rhombohedral Y2PtSe2 in R-3m
functional: r²SCAN+rVV10
static εr: 16.6

trigonal Pd3P2S8 in P-3m1
functional: r²SCAN+rVV10
static εr: 7.3

monoclinic BaEr2Si3O10 in P21/m
functional: DFT (r2SCAN)
static εr: 9.7

monoclinic Ba(SCN)2 in C2/m
functional: DFT (r2SCAN)
static εr: 6.8

NaBiTi2O6 in R3
functional: hybrid DFT (HSE06)
static εr: 98.7
expt.: Bi0.5Na0.5TiO3 (alloy, perovskite, rhombohedral, R3c): static permittivity = 705 (ceramic, 298 K, at 100 kHz, 95% dense, LCR meter)

monoclinic TlSbP2Se6 in P21
functional: r²SCAN+rVV10
static εr: 19.5

monoclinic NbO2(OCN) in P21
functional: r²SCAN+rVV10
static εr: 10.1

AcBO3 in R3m
functional: DFT (r2SCAN)
static εr: 13.3

monoclinic Bi2HgSe2Cl4 in C2/m
functional: DFT (r2SCAN)
static εr: 26.6

rhombohedral LiCdInS2 in R3m
functional: DFT (PBEsol)
static εr: 17.6

2H-WSeS in P63mc
functional: DFT (r2SCAN)
static εr: 10.7

Cs2TiAs2 in Ibam
functional: r²SCAN+rVV10
static εr: 15.4

α-NaFeO2-type SrHfN2 in R-3m
functional: r²SCAN+rVV10
static εr: 92.5

monoclinic NaAlF4 in P21/c
functional: DFT (r2SCAN)
static εr: 6.5

monoclinic ZrSe3 in P21/m
functional: r²SCAN+rVV10
static εr: 12.5

CsInO in R3m
functional: r²SCAN+rVV10
static εr: 15.7